compound, symmetry, system, method, remark, result
MgHgSe2, I-42d, -, HSE, -, calculated bandgap energy 1.6 eV
Bi₃ScLa₂Te₂, I4/mmm, pair: Bi Te, "PET-MAD, in a cluster expansion on structures that the potential relaxed and DFT didn't", or higher, temperature of complete disorder from a cluster expansion fitted to a machine-learned potential 4000 K
CrLi₃F₆, Fm3̄m, -, r2SCAN+U, -, net spin moment 0.0 μB/atom
TaO3, Pm-3m, -, r²SCAN, -, E_f -2.4 eV/atom